First-principles data

formula  system  method  result
rock salt ZnS with Mg on 25% of the cation sites  stress-free, one quasi-random Zn36Mg12S48 cell  r²SCAN+rVV10  CN_eff(Zn) 5.9; d_mean(Zn), bond length 2.528 Å; CN_eff(Mg) 6.0; d_mean(Mg), bond length 2.573 Å; CN_eff(S) 5.9; d_mean(S), bond length 2.538 Å
wurtzite ZnO with Ca on 25% of the cation sites  (0001) film at -2% biaxial strain, one quasi-random Zn36Ca12O48 cell  r²SCAN+rVV10  CN_eff(Zn) 4.0; d_mean(Zn), bond length 1.968 Å; CN_eff(Ca) 4.0; d_mean(Ca), bond length 2.206 Å; CN_eff(O) 3.7; d_mean(O), bond length 2.001 Å
layered hexagonal ZnO alloyed with Be (25% of the cation sublattice), flat layers imposed  lattice-matched in plane to wurtzite (0001), biaxially strained by -3%, one SQS supercell (Zn36Be12O48)  r²SCAN+rVV10  CN_eff(Zn) 3.5; d_mean(Zn), bond length 1.922 Å; CN_eff(Be) 3.1; d_mean(Be), bond length 1.557 Å; CN_eff(O) 2.7; d_mean(O), bond length 1.746 Å
Zn0.67Mg0.33O in the flat-layer P6_3/mmc-type hexagonal structure (planarity imposed), cation sites 4.17% occupied by Ge and 4.17% vacant for charge neutrality  unstressed, disorder represented by a single Zn28Mg16Ge2O48 quasirandom cell  r²SCAN+rVV10  CN_eff(Zn) 4.6; d_mean(Zn), bond length 2.032 Å; CN_eff(Mg) 4.7; d_mean(Mg), bond length 2.019 Å; CN_eff(Ge) 4.4; d_mean(Ge), bond length 1.827 Å
cation-deficient rocksalt Zn0.67Mg0.33O with 2.08% Zr and 2.08% compensating vacancies on the cation sublattice  unstressed, disorder represented by a single Zn30Mg16ZrO48 quasirandom cell  r²SCAN+rVV10  CN_eff(Zn) 5.9; d_mean(Zn), bond length 2.124 Å; CN_eff(Mg) 5.9; d_mean(Mg), bond length 2.102 Å; CN_eff(Zr) 5.9; d_mean(Zr), bond length 2.096 Å
Zn0.67Mg0.33O in the flat-layer P6_3/mmc-type hexagonal structure (planarity imposed), cation sites 4.17% occupied by Ce and 4.17% vacant for charge neutrality  unstressed, disorder represented by a single Zn28Mg16Ce2O48 quasirandom cell  r²SCAN+rVV10  CN_eff(Zn) 4.5; d_mean(Zn), bond length 2.030 Å; CN_eff(Mg) 4.6; d_mean(Mg), bond length 2.024 Å; CN_eff(Ce) 4.7; d_mean(Ce), bond length 2.162 Å